Q: What does r²SCAN+U give for Tl3Pu2Br8 (space group C2/m)?
A: The states at the Fermi level per eV per atom of its element (Tl 6s) is 0.001, the states at the Fermi level per eV per atom of its element (Tl 6p) is 0.016, the states at the Fermi level per eV per atom of its element (Pu 6d) is 0.016, the states at the Fermi level per eV per atom of its element (Pu 5f) is 2.51 and the states at the Fermi level per eV per atom of its element (Br 4p) is 0.019.

Task: estimate the r²SCAN+rVV10 result for Ni2VS3 (space group P21/m).
Answer: states at the Fermi level per eV per atom of its element (Ni 3d) 0.69, states at the Fermi level per eV per atom of its element (V 3d) 0.41 and states at the Fermi level per eV per atom of its element (S 3p) 0.30

Q: What does r2SCAN meta-GGA give for LaPt2Sb2 (space group P21/m)?
A: The states at the Fermi level per eV per atom of its element (La 5d) is 0.40, the states at the Fermi level per eV per atom of its element (La 4f) is 0.093, the states at the Fermi level per eV per atom of its element (Pt 5d) is 0.22, the states at the Fermi level per eV per atom of its element (Sb 5s) is 0.032 and the states at the Fermi level per eV per atom of its element (Sb 5p) is 0.27.

Q: What does r²SCAN+U give for Ca7Co6Fe2O24Sr (space group Amm2)?
A: The states at the Fermi level per eV per atom of its element (Sr 4d) is 0.004, the states at the Fermi level per eV per atom of its element (Ca 3d) is 0.005, the states at the Fermi level per eV per atom of its element (Co 3d) is 0.13, the states at the Fermi level per eV per atom of its element (Fe 3d) is 0.077 and the states at the Fermi level per eV per atom of its element (O 2p) is 0.11.